{"formula": "B32 AlLi", "xc": "SCAN", "density of states N(E) averaged over approximately EF ± 0.2 eV [states/eV per atom]": 0.119}